First-principles data

With DFT-r2SCAN, we obtain for V_O + S near the interface of a-ZrO2 on a-Al2O3 (in the amorphous Al2O3, 0.1 Å away from interface 1) (remark: one site in one model; a metastable level in HSE06; the passivant doesn't stay bonded at the defect; the defect moves or rebonds away from this site; includes a wider rearrangement of the stack; an unsure charge correction; the same calculation in HSE06 missed its lab check) a thermodynamic transition level ε(+6/+5) relative to the valence band maximum of amorphous ZrO2 of 2.22 eV.